When the (100) face of ordered In₀.₄Al₀.₆N [C2] (7.3 Å thick) is calculated with r2SCAN, the surface energy σ is 2.78 J/m².

We ran LDA on the (100) surface of LaNi2BiAs [P4/nmm] (4.4 Å film) (remark: doubtful: it includes the strain energy of another functional's geometry) and found that its surface energy σ is 1.00 J/m².

When the (100) face of BiAlO₄ [Cmmm] (6.5 Å thick) is calculated with HISS+SOC (remark: doubtful: it includes the strain energy of another functional's geometry), the surface energy σ is 1.96 J/m².

When the (100) face of AlNi₂Pt₆ [C2/m] (8.1 Å thick) is calculated with r2SCAN, the surface energy σ is 2.17 J/m².